Calculated properties

According to r²SCAN+rVV10, a Sc₄FeTe(001) slab (C2/c, no. 15) (10.1 Å film) has a DOS near E_F (about ±0.2 eV) of 0.928 states/eV per atom. At the r2SCAN level, an ordered Mn₂Ga₀.₅Al₂.₅(100) slab (C2/m, no. 12) (11.8 Å film) shows a DOS near E_F (about ±0.2 eV) of 0.522 states/eV per atom, a spin polarization around the Fermi energy of -30.17 % and a maximum site-projected spin moment of 4.058 Bohr magnetons. According to vdW-DF2, Ga3B2P3Sb2 (R3m) has a DOS near E_F (about ±0.2 eV) of 0.102 states/eV per atom. At the HSE06 level, the (100) surface of Ba2As (I4/mmm) (9.8 Å film) shows a DOS near E_F (about ±0.2 eV) of 0.563 states/eV per atom. At the r²SCAN+SOC level, a Zr₂AlSi₂(100) slab (Immm, no. 71) (7.7 Å film) shows a DOS near E_F (about ±0.2 eV) of 0.496 states/eV per atom. At the r2SCAN level, the (100) surface of Co2Ge (Pnma) (9.9 Å film) shows a DOS near E_F (about ±0.2 eV) of 0.531 states/eV per atom, a spin polarization around the Fermi energy of -55.62 % and a maximum site-projected spin moment of 1.980 Bohr magnetons. According to MS-PBEl, Ti2Pt (I4/mmm) has a DOS near E_F (about ±0.2 eV) of 0.554 states/eV per atom and a mean Fermi velocity ⟨v_F⟩ of 5.149 10⁵ m/s. At the r2SCAN level, a bcc Ta(311) slab (6.4 Å film) shows a DOS near E_F (about ±0.2 eV) of 1.174 states/eV per atom.